HSE06 predicts that a regular Si-Si bond with added 2 F near the interface of SiO2 on relaxed Si0.25Ge0.75(001) (0.7 Å deep in Si0.25Ge0.75, measured from interface 2) (remark: one site in one model; one charge is only metastable; this method missed its lab check) has a trap energy E_T − E_V for the +2/0 transition, with respect to the Si0.25Ge0.75 valence band of -0.79 eV.